Computed values

Within GGA-PBEsol, Ag2TeF6 (P-31m) (remark: doubtful: it relaxed to a cell whose proportions differ from the given one's by over 8%) is found to have a V/N of 16.1 Å³/atom. Within GGA-PBEsol, K2HgSe (Fm-3m) is found to have a lowest zone-centre optic mode frequency (negative when imaginary) of 47.39 1/cm, a one-third of the trace of the high-frequency dielectric tensor of 6.721, an isotropically averaged refractive index n(λ → ∞) of 2.593 and a birefringence Δn (ne − no) of 0.000. CaZn2Al (R-3m) was studied in r2SCAN meta-GGA, where its in-plane ρλ product equals 10.74 10⁻¹⁶ Ω m² and its c-axis resistivity–mean free path product equals 17.45 10⁻¹⁶ Ω m². NiZrF6 (Fm-3m) ((001)-plane biaxial strain: +1.5%) was studied in HSE06 hybrid DFT, where its V/N equals 16.5 Å³/atom. When unstrained RhSn2 (C16, I4/mcm) is measured, the band gap is 0 eV (a metal, no gap). Within r2SCAN meta-GGA, RhSn2 (I4/mcm) (+2% biaxial strain in the (110) plane) is found to have a calculated E_gap of 0.00 eV. Mg4IrRhSn2 (P-6m2) was studied in PET-OMAD-S (machine-learned potential), where its lowest zone-centre optic mode frequency (negative when imaginary) equals 64.06 1/cm. Within HSE06 hybrid DFT, Hf6C (P-31m) is found to have a calculated E_gap of 0.00 eV. Within PET-OMat-S (machine-learned potential), Si5Ge3 (P1) is found to have a V/N of 19.5 Å³/atom.